First-principles data

SrCoAl₆ (space group #123) | GGA-PBEsol | DOS within ~0.2 eV of E_F: 0.411 states/eV per atom | Hill shear modulus: 49.60 GPa | Young's modulus (Voigt–Reuss–Hill average): 122.8 GPa | elastic tensor component C11: 141.2 GPa | elastic tensor component C12: 40.39 GPa | elastic tensor component C13: 50.33 GPa